DFT results

crystal	symmetry	theory	remark	result
HfInSr2O6	P2_1/c, no. 14	r²SCAN	-	atomic volume 13.9 Å3/atom
C18H20N2S2	P-1	r2SCAN + SOC	-	SOC-induced valence-band spin splitting 0.00 meV; spin-splitting parameter α of the valence band 0.00 eV Å; spin splitting of the conduction band 0.00 meV; spin-splitting strength α in the conduction band 0.00 eV Å
AlNiTh	P-62m, no. 189	r²SCAN	-	reflectance (λ = 450 nm) 57 %; reflectance (λ = 550 nm) 55 %; reflectance (λ = 633 nm) 62 %; reflectance (λ = 650 nm) 62 %
Pt5Pd5Zr2	C2/m, no. 12	r²SCAN	-	ω_p 3.27 eV; root mean square (RMS) electron velocity on the Fermi surface 3.32 ×10⁵ m/s; interconnect figure of merit ρλ 17.4 ×10⁻¹⁶ Ω m²; min. plasma freq. 3.02 eV; maximum Drude plasma frequency 3.54 eV; electrical resistivity times electron mean free path (ρ·λ) for transport along the best axis 15.9 ×10⁻¹⁶ Ω m²
K6BaI8	Fm-3m	r2SCAN+rVV10	-	atomic volume 46.0 Å3/atom
UPa2Rb2Se6	C2/m, no. 12	r2SCAN+rVV10	-	unsigned on-site spin magnetic moment (Pa, w/ SOC) 1.12 Bohr magnetons; unsigned on-site spin magnetic moment (U, w/ SOC) 2.49 Bohr magnetons; spin contribution to the total magnetic moment with SOC 5.74 μB per formula unit
La3GeSi	Pmmn, no. 59	r²SCAN	-	magnetization M 0.19 Bohr magnetons per atom
NpRbS2	P6_3/mmc, no. 194	HSE06	-	calculated energy gap 1.37 eV
Ag6La5Ca	Cmmm, no. 65	r²SCAN	-	absorption cross section per particle volume (C_abs/V) for a small sphere immersed in water, 400 to 700 nm 29 μm²/μm³; absorption cross section per particle volume (C_abs/V) for a small sphere immersed in water, 700 to 1350 nm 8.3 μm²/μm³
ZnPtFeTi	F-43m, no. 216	r²SCAN	-	magnetization M 0.00 Bohr magnetons per atom
V2AlBiO8	P-3m1, no. 164	r²SCAN	-	V_zz at the Bi nucleus -38.8 ×10²¹ V/m²; EFG asymmetry parameter η at the Bi site 0.00; absolute value of eQV_zz/h at the bismuth nucleus 396 MHz; highest nuclear quadrupole resonance frequency of bismuth 66.1 MHz; V_zz at the Al nucleus -0.58 ×10²¹ V/m²; EFG asymmetry parameter η at the Al site 0.00
SnHf5Sb2	I4/mcm, no. 140	r²SCAN	-	average interband ε₂ between 800 and 2500 nm 35
NbNiLaBaO6	P1, no. 1	r2SCAN+U	-	formation enthalpy -3.01 eV/atom
ErCu3O2(SeO3)2Cl	Pmmn	HSE06	4f levels left out	calculated energy gap 3.35 eV
AlRuCrZr	F-43m, no. 216	r²SCAN	-	saturation magnetization 0.56 T
Li3Pm2SmS6	C2/m	HSE06	4f levels left out	calculated energy gap 2.66 eV